Relaxed structures from a DFT study of a C dangling bond (backed by three C) near the interface of SiO2 on diamond(111)

They can include metastable forms and reference structures, such as a clean host or a free molecule. Learned potentials proposed many of the starting structures, and made any amorphous part.

A periodic cell (C400H7O132Si48, charge +1), relaxed in HSE06:
587
Lattice="11.3272 10.8996 0 -8.8101 10.8996 0 0.5318 0.5294 20.6019" pbc="T T T"
C -1.108 2.308 0.747
C 1.389 2.317 0.727
C -2.375 4.477 0.711
C 2.637 4.502 0.744
C -3.648 6.676 0.727
C 1.373 6.658 0.7
C 3.895 6.686 0.743
C 6.419 6.677 0.725
C -2.395 8.833 0.723
C 0.127 8.836 0.692
C 7.674 8.834 0.721
C 2.658 8.853 0.702
C -8.674 11.029 0.712
C -6.146 11.026 0.729
C -3.643 11.009 0.68
C -1.124 11.021 0.703
C 1.394 11.028 0.712
C 3.922 11.025 0.729
C 6.426 11.01 0.679
C 8.945 11.023 0.703
C -4.901 13.211 0.694
C -2.384 13.202 0.699
C 0.151 13.206 0.746
C 2.648 13.215 0.726
C 5.168 13.211 0.694
C 7.686 13.203 0.699
C -3.647 15.396 0.712
C -1.117 15.376 0.709
C 3.897 15.401 0.743
C 6.423 15.396 0.713
C 0.119 17.542 0.75
C 2.633 17.558 0.698
C 5.155 17.586 0.742
C 1.386 19.737 0.691
C 3.918 19.754 0.701
C 0.131 4.484 0.772
C -1.139 6.642 0.753
C -4.904 8.845 0.755
C 5.164 8.845 0.754
C 1.39 15.383 0.77
C 0.139 1.58 1.237
C 3.908 3.766 1.228
C -2.395 5.93 1.232
C 2.638 5.949 1.23
C -6.16 8.13 1.247
C -3.651 8.121 1.247
C -1.133 8.111 1.232
C 1.392 8.118 1.202
C 3.908 8.13 1.247
C 6.417 8.122 1.245
C -7.415 10.301 1.246
C -4.896 10.294 1.233
C -2.385 10.294 1.233
C 0.133 10.294 1.205
C 2.653 10.301 1.246
C 5.173 10.294 1.233
C 7.684 10.295 1.233
C 10.202 10.295 1.204
C -6.156 12.481 1.229
C -3.644 12.474 1.186
C -1.123 12.473 1.229
C 1.398 12.478 1.236
C 3.913 12.481 1.228
C 6.426 12.474 1.186
C 8.946 12.475 1.23
C -2.388 14.659 1.216
C 5.168 14.666 1.228
C 7.682 14.66 1.218
C -1.136 16.83 1.228
C 3.897 16.849 1.228
C 0.126 19.012 1.23
C 2.651 19.019 1.2
C -1.119 3.761 1.263
C 1.383 3.766 1.265
C 0.128 5.928 1.261
C 5.161 5.946 1.254
C 0.14 14.66 1.26
C 2.643 14.665 1.264
C 1.387 16.828 1.258
C 6.42 16.846 1.255
C -3.644 12.476 2.748
C 6.425 12.477 2.748
C 0.137 1.578 2.773
C -1.13 3.758 2.786
C 1.392 3.758 2.789
C -2.391 5.933 2.773
C 0.133 5.941 2.786
C 2.641 5.945 2.772
C 5.162 5.941 2.779
C -6.166 8.124 2.778
C -3.642 8.118 2.778
C -1.127 8.118 2.77
C 1.391 8.119 2.757
C 3.902 8.124 2.778
C 6.426 8.119 2.776
C -7.417 10.3 2.775
C -4.897 10.304 2.771
C -2.386 10.298 2.768
C 0.132 10.293 2.755
C 2.651 10.299 2.775
C 5.172 10.305 2.77
C 7.683 10.299 2.767
C 10.201 10.294 2.754
C -6.157 12.482 2.769
C -1.127 12.474 2.764
C 1.396 12.476 2.772
C 3.912 12.482 2.769
C 8.942 12.476 2.766
C -4.902 14.66 2.768
C -2.388 14.657 2.761
C 0.129 14.657 2.783
C 2.652 14.657 2.787
C 5.168 14.66 2.768
C 7.682 14.658 2.764
C -1.134 16.833 2.769
C 1.392 16.841 2.782
C 3.901 16.845 2.77
C 6.423 16.84 2.781
C 0.132 19.019 2.767
C 2.65 19.02 2.755
C 0.132 3.031 3.294
C 2.651 3.033 3.289
C -3.647 5.21 3.285
C -1.129 5.212 3.291
C 1.39 5.214 3.295
C 3.903 5.214 3.282
C -4.905 7.395 3.288
C -2.386 7.39 3.284
C 0.133 7.394 3.283
C 2.646 7.396 3.283
C 5.164 7.395 3.287
C -6.159 9.576 3.286
C -3.642 9.573 3.284
C -1.125 9.571 3.278
C 1.39 9.571 3.274
C 3.91 9.576 3.286
C 6.426 9.574 3.283
C 8.944 9.572 3.276
C 0.133 11.748 3.274
C 10.202 11.749 3.275
C -7.417 11.754 3.284
C -4.899 11.755 3.278
C -2.386 11.751 3.273
C 2.653 11.753 3.284
C 5.17 11.755 3.278
C 7.683 11.752 3.274
C -3.645 13.929 3.272
C -1.13 13.928 3.279
C 1.391 13.929 3.289
C 3.911 13.932 3.287
C 6.425 13.93 3.273
C 8.939 13.93 3.283
C -2.39 16.109 3.281
C 0.129 16.111 3.284
C 2.65 16.114 3.291
C 5.163 16.114 3.282
C -1.128 18.29 3.279
C 1.393 18.295 3.278
C 3.904 18.295 3.282
C 2.649 20.471 3.273
C 0.131 3.03 4.824
C 2.651 3.033 4.825
C -3.646 5.211 4.819
C -1.128 5.213 4.821
C 1.392 5.214 4.826
C 3.904 5.212 4.818
C -4.903 7.393 4.821
C -2.384 7.392 4.819
C 0.135 7.395 4.82
C 2.647 7.394 4.819
C 5.164 7.394 4.821
C -6.159 9.576 4.82
C -3.642 9.574 4.818
C -1.124 9.572 4.816
C 1.39 9.571 4.813
C 3.909 9.575 4.82
C 6.427 9.575 4.817
C 8.944 9.574 4.814
C 0.131 11.747 4.814
C 10.2 11.749 4.813
C -7.418 11.753 4.819
C -4.9 11.756 4.818
C -2.387 11.751 4.814
C 2.651 11.752 4.818
C 5.169 11.756 4.818
C 7.682 11.753 4.814
C -3.645 13.929 4.816
C -1.131 13.927 4.814
C 1.391 13.927 4.82
C 3.911 13.932 4.824
C 6.425 13.929 4.816
C 8.939 13.929 4.819
C -2.39 16.11 4.815
C 0.131 16.112 4.814
C 2.653 16.114 4.822
C 5.165 16.112 4.818
C -1.126 18.293 4.814
C 1.394 18.296 4.815
C 3.907 18.294 4.819
C 2.649 20.472 4.812
C -1.129 2.301 5.33
C 1.391 2.305 5.335
C -2.387 4.485 5.329
C 0.132 4.486 5.332
C 2.65 4.487 5.337
C -3.644 6.666 5.33
C -1.125 6.666 5.33
C 1.393 6.668 5.335
C 3.906 6.664 5.331
C 6.426 6.665 5.324
C -4.9 8.847 5.329
C -2.383 8.848 5.328
C 0.135 8.846 5.331
C 2.648 8.847 5.328
C 5.169 8.848 5.329
C 7.686 8.849 5.325
C -6.16 11.029 5.331
C -3.643 11.028 5.329
C -1.128 11.025 5.328
C 1.391 11.025 5.326
C 3.91 11.029 5.331
C 6.427 11.028 5.329
C 8.942 11.026 5.327
C -4.903 13.206 5.337
C -2.388 13.202 5.329
C 0.129 13.202 5.324
C 2.651 13.204 5.333
C 5.167 13.206 5.336
C 7.682 13.203 5.331
C -3.648 15.383 5.327
C -1.131 15.383 5.314
C 1.393 15.384 5.317
C 3.911 15.386 5.335
C 6.422 15.383 5.329
C 0.133 17.568 5.315
C 2.65 17.566 5.33
C 5.165 17.564 5.331
C 1.394 19.747 5.328
C 3.906 19.747 5.327
C 2.649 21.925 5.326
C -1.13 15.383 6.847
C 1.394 15.383 6.85
C -1.13 2.301 6.866
C 1.39 2.305 6.87
C -2.386 4.486 6.859
C 0.133 4.486 6.862
C 2.65 4.488 6.875
C -3.641 6.668 6.864
C -1.124 6.665 6.863
C 1.394 6.667 6.872
C 3.908 6.665 6.867
C 6.423 6.67 6.865
C -4.899 8.848 6.861
C -2.381 8.849 6.862
C 0.137 8.845 6.868
C 2.649 8.847 6.862
C 5.17 8.848 6.861
C 7.687 8.849 6.86
C -6.161 11.028 6.867
C -3.643 11.027 6.866
C -1.128 11.024 6.869
C 1.39 11.024 6.862
C 3.908 11.028 6.867
C 6.426 11.028 6.865
C 8.941 11.025 6.868
C -4.905 13.207 6.879
C -2.388 13.201 6.867
C 0.129 13.195 6.867
C 2.649 13.204 6.868
C 5.165 13.207 6.879
C 7.681 13.203 6.869
C -3.647 15.384 6.865
C 3.91 15.387 6.873
C 6.423 15.384 6.867
C 0.134 17.568 6.85
C 2.657 17.569 6.874
C 5.167 17.564 6.867
C 1.396 19.745 6.866
C 3.908 19.746 6.861
C 2.649 21.924 6.861
C 0.131 14.662 7.326
C -1.121 16.835 7.333
C 1.388 16.835 7.336
C 0.13 1.576 7.379
C -1.128 3.756 7.365
C 1.391 3.76 7.376
C -2.387 5.94 7.373
C 0.138 5.94 7.376
C 2.65 5.941 7.393
C 5.17 5.935 7.377
C -6.162 8.119 7.365
C -3.635 8.126 7.375
C -1.123 8.118 7.37
C 1.398 8.117 7.389
C 3.908 8.119 7.366
C 6.436 8.127 7.375
C -7.423 10.301 7.373
C -4.9 10.301 7.372
C -2.387 10.301 7.383
C 0.134 10.298 7.379
C 2.647 10.302 7.373
C 5.171 10.301 7.372
C 7.682 10.302 7.382
C 10.202 10.298 7.378
C -6.167 12.48 7.392
C -3.647 12.478 7.386
C -1.132 12.474 7.388
C 1.391 12.475 7.379
C 3.904 12.48 7.392
C 6.423 12.479 7.386
C 8.938 12.474 7.388
C -4.906 14.661 7.395
C -2.389 14.657 7.368
C 2.653 14.659 7.373
C 5.165 14.661 7.394
C 7.683 14.659 7.371
C 3.909 16.839 7.393
C 6.429 16.836 7.377
C 0.136 19.02 7.367
C 2.655 19.018 7.389
C 0.127 1.577 8.918
C -1.127 3.765 8.888
C 1.387 3.761 8.905
C 3.904 3.762 8.947
C -2.377 5.936 8.908
C 0.13 5.935 8.909
C 2.65 5.943 8.945
C 5.179 5.94 8.913
C -6.156 8.13 8.887
C -3.631 8.127 8.913
C -1.121 8.115 8.897
C 1.401 8.115 8.941
C 3.914 8.13 8.887
C 6.439 8.125 8.913
C -7.415 10.293 8.905
C -4.91 10.297 8.901
C -2.387 10.301 8.929
C 0.133 10.296 8.915
C 2.655 10.295 8.905
C 5.16 10.296 8.901
C 7.681 10.301 8.928
C 10.201 10.296 8.914
C -6.171 12.479 8.941
C -3.652 12.479 8.927
C -1.13 12.477 8.937
C 1.386 12.478 8.918
C 3.9 12.479 8.941
C 6.418 12.479 8.927
C 8.938 12.476 8.937
C -2.386 14.658 8.897
C 0.131 14.665 8.908
C 2.649 14.659 8.903
C 5.164 14.662 8.947
C 7.685 14.66 8.899
C -1.117 16.834 8.933
C 1.387 16.833 8.936
C 3.906 16.841 8.944
C 6.435 16.841 8.914
C 0.137 19.017 8.895
C 2.658 19.013 8.941
C 0.135 16.111 9.141
C 0.117 3.035 9.407
C -3.629 5.214 9.432
C -1.125 5.209 9.391
C 1.381 5.214 9.444
C -4.884 7.412 9.382
C -2.377 7.383 9.428
C 0.139 7.38 9.43
C 5.186 7.411 9.385
C -6.16 9.571 9.388
C -3.653 9.577 9.443
C -1.126 9.571 9.421
C 1.4 9.565 9.433
C 3.911 9.572 9.388
C 6.418 9.577 9.445
C 8.943 9.575 9.42
C -7.425 11.742 9.446
C -4.921 11.747 9.431
C 2.645 11.744 9.448
C 5.15 11.747 9.431
C 0.126 11.751 9.441
C 10.195 11.75 9.439
C -3.651 13.931 9.436
C -1.125 13.936 9.418
C 1.387 13.936 9.411
C 6.423 13.932 9.436
C 8.955 13.935 9.413
C -2.374 16.103 9.438
C -1.111 18.291 9.434
C 1.391 18.289 9.435
C 2.657 20.465 9.434
C 2.639 3.035 9.459
C 3.915 5.218 9.451
C 2.67 7.403 9.455
C -2.395 11.754 9.46
C 7.676 11.754 9.458
C 3.903 13.933 9.459
C 2.644 16.103 9.45
C 5.173 16.118 9.45
C 3.927 18.301 9.457
H -1.126 5.2 10.475
H -6.159 9.565 10.472
H 3.91 9.566 10.472
O 0.064 3.053 10.799
O -2.356 7.339 10.836
O 0.142 7.335 10.832
O -4.839 7.478 10.754
O 5.235 7.472 10.755
O 1.438 9.54 10.838
O -1.122 9.573 10.823
O 8.944 9.568 10.82
O -4.978 11.727 10.827
O 0.111 11.748 10.837
O 5.087 11.723 10.826
O 10.178 11.739 10.837
O -3.644 13.932 10.839
O 6.421 13.929 10.84
O -1.06 13.964 10.805
O 1.318 13.964 10.796
O 9.005 13.955 10.806
O -2.312 16.106 10.85
O -1.09 18.231 10.836
O 1.396 18.229 10.831
O 2.691 20.437 10.838
O 2.623 3.044 10.869
O -3.584 5.21 10.852
O 1.328 5.221 10.858
O 3.942 5.24 10.863
O 2.726 7.458 10.877
O -3.699 9.578 10.862
O 6.371 9.577 10.863
O -7.416 11.704 10.864
O 2.647 11.713 10.864
O -2.412 11.757 10.875
O 7.656 11.751 10.875
O 3.877 13.944 10.868
O 2.575 16.118 10.857
O 5.188 16.139 10.863
O 3.98 18.351 10.877
Si 1.319 3.743 11.51
Si 4.034 6.73 11.484
Si -1.101 8.11 11.484
Si -3.713 11.049 11.538
Si 1.352 10.993 11.522
Si 6.355 11.052 11.539
Si -2.348 14.613 11.492
Si 2.581 14.639 11.519
Si 7.724 14.617 11.483
Si 5.298 17.628 11.483
Si 0.159 19.014 11.493
Si 2.612 21.896 11.52
O 4.476 6.817 13.006
O 5.731 17.712 13.008
O 1.076 3.667 13.079
O -1.039 8.256 13.064
O 1.257 10.923 13.11
O 11.326 10.914 13.109
O -3.872 11.1 13.137
O 6.193 11.097 13.137
O -2.251 14.486 13.066
O 7.811 14.485 13.062
O 2.327 14.564 13.082
O 0.222 19.151 13.069
O -2.89 6.803 14.079
O -1.631 17.703 14.076
Si -4.509 6.564 14.183
Si 5.559 6.566 14.184
Si -1.579 7.716 14.479
Si -2.954 14.519 14.526
Si 7.117 14.519 14.521
Si -0.322 18.613 14.487
Si 0.832 3.335 14.638
O -4.029 13.313 14.639
O 6.039 13.312 14.641
Si 2.089 14.234 14.647
O 5.179 5.068 14.655
Si 1.414 11.149 14.706
Si 11.484 11.149 14.703
Si -3.922 11.683 14.666
Si 6.146 11.684 14.666
O 6.437 15.966 14.659
O 0.736 1.746 14.898
O 1.995 12.646 14.903
O -0.555 3.923 15.231
O -0.318 6.954 15.183
O 0.7 14.823 15.231
O 0.94 17.849 15.184
O 2.111 4.028 15.34
O -4.931 7.616 15.298
O 5.142 7.617 15.301
O 2.532 10.149 15.299
O -2.482 11.445 15.322
O 7.586 11.441 15.32
O 3.368 14.932 15.339
O 3.791 21.048 15.299
O -1.884 8.949 15.493
O 8.185 8.947 15.497
O 0.03 10.855 15.493
O 10.099 10.852 15.492
O -5.074 10.968 15.562
O 4.994 10.967 15.562
O -1.825 14.504 15.664
O 8.245 14.501 15.661
Si -1.451 10.433 16.01
Si 8.619 10.434 16.01
Si -1.724 4.125 16.335
Si -0.467 15.025 16.337
Si -6.323 10.273 16.358
Si 3.746 10.273 16.357
O 3.217 6.258 16.498
O 4.473 17.16 16.502
Si 2.371 4.894 16.673
Si -0.218 6.472 16.736
Si 4.412 7.325 16.692
Si 3.631 15.795 16.675
Si 1.042 17.369 16.739
Si 5.672 18.226 16.692
O -1.646 5.676 16.868
O -0.388 16.576 16.87
O 0.903 5.377 17.146
O -6.096 8.828 17.066
O 3.971 8.827 17.065
O 2.161 16.273 17.148
O -1.638 10.602 17.616
O 8.431 10.603 17.616
O -1.618 3.267 17.694
O 3.088 3.855 17.69
O -4.566 6.674 17.697
O 5.503 6.674 17.697
O 0.191 7.752 17.671
O -6.782 11.136 17.654
O 3.285 11.135 17.655
O -0.359 14.166 17.694
O 4.345 14.753 17.689
O 1.451 18.651 17.669
Si 0.556 7.857 19.246
Si -1.811 10.769 19.208
Si 8.258 10.771 19.207
Si -6.859 10.894 19.242
Si 3.209 10.893 19.242
Si 1.816 18.758 19.244
Si -1.784 3.497 19.263
Si 3.171 3.622 19.268
Si 5.661 6.538 19.277
Si -0.526 14.395 19.263
Si 4.431 14.521 19.267
Si 6.922 17.438 19.277
O 0.668 0.671 19.916
O 1.896 2.889 19.92
O -1.793 4.991 19.896
O 1.861 7.14 19.88
O -3.132 7.259 19.923
O 6.936 7.259 19.922
O -1.891 9.328 19.921
O 0.641 9.345 19.87
O 8.177 9.329 19.919
O 3.24 9.401 19.887
O -5.568 11.549 19.933
O -3.121 11.476 19.86
O -0.582 11.548 19.899
O 4.5 11.549 19.933
O 6.947 11.476 19.86
O 9.487 11.548 19.899
O 1.926 11.57 19.916
O -1.844 13.724 19.896
O 8.226 13.724 19.896
O -4.369 13.759 19.886
O 3.155 13.788 19.919
O 5.7 13.758 19.886
O -3.12 15.949 19.896
O -0.534 15.89 19.894
O 6.948 15.949 19.896
O 3.12 18.039 19.879
O 1.9 20.246 19.869
O 4.499 20.302 19.886
O -0.511 2.849 19.964
O 3.123 5.071 19.953
O -0.639 7.1 19.973
O 4.416 7.277 19.954
O 0.748 13.748 19.964
O 4.382 15.97 19.952
O 0.62 18 19.97
O 5.675 18.176 19.953
H 0.663 5.01 20.291
H -4.372 9.371 20.272
H 5.696 9.372 20.271
H 1.923 15.908 20.289
